DFT results

silver indium sulfide (110)/cadmium silicon arsenide (110) interface / r2SCAN+rVV10 (remark: not checked against measurements) / valence band offset Ev(AgInS₂) − Ev(CdSiAs₂) -0.47 eV / conduction band offset Ec(AgInS₂) − Ec(CdSiAs₂) -0.79 eV